{"compound": "Pd6AuHg9Te2", "space_group": "P-4m2", "method": "r²SCAN+rVV10", "magnetic moment [μB/atom]": 0.0}
{"compound": "C3Sb5As", "space_group": "P-3", "method": "r²SCAN+rVV10", "density [g/cm³]": 5.87, "energy above competing phases [meV/atom]": 14, "cohesive energy [eV/atom]": 4.45, "states at Fermi level [per eV per atom]": 0.06}
{"compound": "AlMoO4F", "space_group": "C2/c", "system": "(110) surface", "method": "r2SCAN", "surface energy [J/m2]": 0.5}
{"compound": "Fe2O3", "space_group": "#74", "method": "r²SCAN linear response", "Curie-Weiss temperature by linear response [K]": -1385, "mean-field Curie temperature by linear response [K]": 1341, "spin-wave stiffness by linear response [meV Å²]": 980, "expt.": "Fe2O3 (hematite, R-3c): Curie-Weiss temperature -2000 K"}
{"compound": "KFeSiO4", "space_group": "Cc", "method": "r²SCAN+U", "volume [Å³/atom]": 15}
{"compound": "HfTa2Sn3", "space_group": "#12", "method": "r2SCAN", "formation energy [eV/atom]": -0.2}
{"compound": "AgSn2Bi3", "space_group": "#123", "method": "r²SCAN+rVV10", "magnetic moment [μB/atom]": 0.0}
{"compound": "Li6Mn2O5F3", "space_group": "#9", "method": "HSE06", "magnetic moment [μB/atom]": 0.0}
{"compound": "Hf2W3Mo2Zn", "space_group": "P4/mmm", "method": "r2SCAN", "density [g/cm³]": 14.30, "energy above competing phases [meV/atom]": 57, "cohesive energy [eV/atom]": 6.26, "states at Fermi level [per eV per atom]": 0.47}
{"compound": "TlPbI3", "space_group": "#63", "method": "r²SCAN+rVV10", "shear modulus [GPa]": 7, "Young's modulus [GPa]": 19}
{"compound": "Ca4HfAs4", "space_group": "#15", "method": "r²SCAN+rVV10", "density [g/cm³]": 5.00, "energy above competing phases [meV/atom]": 13, "cohesive energy [eV/atom]": 4.45}
{"compound": "Er2Al3N5", "space_group": "Pca21", "method": "r2SCAN", "volume [Å³/atom]": 12}
{"compound": "Ta3N2", "space_group": "#162", "method": "r2SCAN", "volume [Å³/atom]": 12}
{"compound": "MgFe3Cu2Al4", "space_group": "#123", "method": "r²SCAN+rVV10", "shear modulus [GPa]": 78, "Young's modulus [GPa]": 189}
{"compound": "Ba3Nb2O8", "space_group": "#15", "method": "G0W0 from r²SCAN, before the exciton", "calculated band gap by G0W0, before the exciton [eV]": 6.82}
{"compound": "ordered Sb2Se2.5S0.5", "space_group": "#14", "method": "r²SCAN+rVV10", "formation energy [eV/atom]": -0.3}
{"compound": "GaSnO2", "space_group": "P63/mmc", "method": "r²SCAN+rVV10", "calculated band gap [eV]": 0.0}
{"compound": "AsTeF", "space_group": "#129", "method": "r²SCAN+rVV10", "volume [Å³/atom]": 24}
{"compound": "V2Mn", "space_group": "#139", "method": "r2SCAN", "bulk modulus [GPa]": 84}
{"compound": "La2NbO5", "space_group": "#12", "method": "r2SCAN", "density [g/cm³]": 6.01, "energy above competing phases [meV/atom]": 44, "states at Fermi level [per eV per atom]": 0.12}
{"compound": "RuV2O6", "space_group": "#60", "method": "r²SCAN+U", "volume [Å³/atom]": 10}
{"compound": "GaGePo", "space_group": "#166", "method": "r²SCAN+rVV10", "density [g/cm³]": 6.68, "energy above competing phases [meV/atom]": 14, "cohesive energy [eV/atom]": 3.33, "states at Fermi level [per eV per atom]": 0.00}
{"compound": "Cs9(CN)2I7", "space_group": "#147", "method": "r2SCAN", "calculated band gap [eV]": 4.6}
{"compound": "Cs4Cu3AuTe14Se2", "space_group": "#1", "method": "r²SCAN+rVV10", "bulk modulus [GPa]": 19}
{"compound": "ordered Ta0.5Nb0.5O2", "space_group": "#109", "method": "HSE06", "calculated band gap [eV]": 1.1}
{"compound": "Zn2SnSb2", "space_group": "#63", "system": "(130) slab", "method": "r²SCAN+rVV10", "surface energy [J/m2]": 0.6}
{"compound": "Cu2Pd3Te4", "space_group": "#164", "method": "r²SCAN+rVV10", "formation energy [eV/atom]": -0.2}
{"compound": "Fe3TiO6", "space_group": "#8", "method": "r²SCAN+U", "volume [Å³/atom]": 11}
{"compound": "K3AsS4", "space_group": "Pnma", "method": "HSE06", "volume [Å³/atom]": 29}
{"compound": "La2NiGa3", "space_group": "#191", "system": "(11-21) slab, no spin", "method": "r2SCAN", "surface energy [J/m2]": 1.1}
{"compound": "LiAlSnSe4", "space_group": "I-4", "method": "HSEsol", "calculated least direct gap [eV]": 2.90, "calculated band gap with spin-orbit coupling [eV]": 2.74, "density [g/cm³]": 4.30, "energy above competing phases [meV/atom]": 21}
{"compound": "KBaRuH6", "space_group": "I-4m2", "method": "r2SCAN", "formation energy [eV/atom]": -0.4}